DFT results

Q: What does r²SCAN give for an O atom (bonded to 1 In, 1 Ga and 1 Zn; 3.83 Å from the defect) at interstitial H (charge -1; as H on metal; nearest metals Ga at 1.6 Å, Zn at 1.8 Å, Zn at 2.9 Å, Ga at 3.1 Å and Zn at 3.5 Å) in amorphous InGaZnO4 (a-InGaZnO4) (remark: such values missed their lab check; a learned potential made the glass; usually not the lowest form at this charge; includes a lasting rearrangement of the glass)?
A: The C_Q(¹⁷O) is 4.99 MHz and the η_Q is 0.32.

Task: estimate the HSE06 result for the oxygen–hydrogen complex (O_i–H_i) in bixbyite In2O3 in Ia-3, no. 206 (charge 0, spin 1/2, about C1 symmetry, nucleus: In with 6 O at 2.13 to 2.26 Å, 2.5 Å from the atom with the most spin) (remark: this charge is never the stable one; the isotropic part lacks core polarization).
Answer: A_iso(¹¹⁵In) -109 MHz and axial component of the ¹¹⁵In hyperfine tensor, (A∥ − a_iso)/2 -2.43 MHz